Computed values

[PET-OMat-S (machine-learned potential)] NaNiVO4 (Cmcm, orthorhombic): VRH shear modulus G = 40.10 GPa, modulus of elasticity (Hill average) = 104.8 GPa, ν_VRH = 0.307, polycrystalline longitudinal sound velocity = 6.127 km s⁻¹, polycrystalline shear wave velocity = 3.231 km s⁻¹, θ_D from elastic constants = 467.9 K
[SevenNet-0 (machine-learned potential)] Ti5Cr2N7 (C2/m), C2/m order with 38% unlike pairs: VRH shear modulus G = 84.12 GPa, modulus of elasticity (Hill average) = 225.6 GPa, ν_VRH = 0.341, polycrystalline longitudinal sound velocity = 7.915 km s⁻¹, polycrystalline shear wave velocity = 3.889 km s⁻¹, θ_D from elastic constants = 615.8 K
[PET-MAD-S 1.6 (machine-learned potential)] In2AlN3 (Immm, orthorhombic): VRH shear modulus G = 122.5 GPa, modulus of elasticity (Hill average) = 307.1 GPa, ν_VRH = 0.254, polycrystalline longitudinal sound velocity = 7.090 km s⁻¹, polycrystalline shear wave velocity = 4.073 km s⁻¹, θ_D from elastic constants = 602.1 K
[DFT-LDA] Al3P2As (P3m1, trigonal): VRH shear modulus G = 47.06 GPa, modulus of elasticity (Hill average) = 118.9 GPa, elastic stiffness coefficient c11 = 155.6 GPa, elastic stiffness coefficient c12 = 52.60 GPa, elastic stiffness coefficient c13 = 42.85 GPa
[MEAM (force field)] Mn2CoNi (Pmmm, orthorhombic): VRH shear modulus G = 61.76 GPa, modulus of elasticity (Hill average) = 165.6 GPa
[PET-OMat-S (machine-learned potential)] La2RuAlO6 (R-3, rhombohedral): VRH shear modulus G = 63.30 GPa, modulus of elasticity (Hill average) = 170.2 GPa, elastic stiffness coefficient c11 = 275.6 GPa, elastic stiffness coefficient c12 = 157.3 GPa, elastic stiffness coefficient c13 = 131.4 GPa, elastic stiffness coefficient c33 = 251.9 GPa
[PBE+D3(BJ)] MgCl2 (P-4m2): VRH shear modulus G = 6.96 GPa, modulus of elasticity (Hill average) = 18.01 GPa, energy per atom referenced to the R-3m structure = 122.5 meV/atom, ν_VRH = 0.294
[r2SCAN meta-GGA] CdS (P63mc, hexagonal), lattice fixed to that of CdSe: VRH shear modulus G = 19.19 GPa, modulus of elasticity (Hill average) = 48.08 GPa, elastic stiffness coefficient c11 = 59.61 GPa, elastic stiffness coefficient c12 = 21.76 GPa, elastic stiffness coefficient c13 = 16.02 GPa; vs measured: unstrained CdS (P63mc): C11 = 83.1 GPa (single crystal, 298 K); unstrained CdS (hexagonal, P63mc): shear modulus = 15 GPa (293 K, polycrystal average from single-crystal data), Young's modulus = 42 GPa (polycrystal, 293 K), C12 = 58.1 GPa (single crystal, constant electric field), C13 = 45.67 GPa (single crystal, 298 K)
[SevenNet-0 (machine-learned potential)] Co2NiIn (I4/mmm): VRH shear modulus G = 29.41 GPa, modulus of elasticity (Hill average) = 82.78 GPa, elastic stiffness coefficient c11 = 169.3 GPa, elastic stiffness coefficient c12 = 154.4 GPa, elastic stiffness coefficient c13 = 128.7 GPa, elastic stiffness coefficient c33 = 178.4 GPa
[EAM (force field)] Ni (Fm-3m): VRH shear modulus G = 85.49 GPa, modulus of elasticity (Hill average) = 221.3 GPa, elastic stiffness coefficient c11 = 244.4 GPa, elastic stiffness coefficient c12 = 147.2 GPa, elastic stiffness coefficient c44 = 124.7 GPa, ν_VRH = 0.295; vs measured: shear modulus = 76 GPa (electroformed), Young's modulus = 199.5 GPa (soft), C11 = 250 GPa (rounded values), C12 = 147.3 GPa (cubic, single crystal, 298 K), C44 = 124 GPa (298 K), Poisson's ratio = 0.31 (293 K)
[MACE-MPA-0 (machine-learned potential)] Ba2NbTiO6 (P4/mmm, tetragonal): VRH shear modulus G = 87.57 GPa, modulus of elasticity (Hill average) = 221.7 GPa, ν_VRH = 0.266, polycrystalline longitudinal sound velocity = 6.680 km s⁻¹, polycrystalline shear wave velocity = 3.771 km s⁻¹, θ_D from elastic constants = 520.7 K
[PET-OMAD-S (machine-learned potential)] Cd4HgS5 (P63mc): VRH shear modulus G = 15.93 GPa, modulus of elasticity (Hill average) = 43.91 GPa, total energy with respect to the P3m1 configuration with 20% unlike-atom pairs = -0.054 meV/atom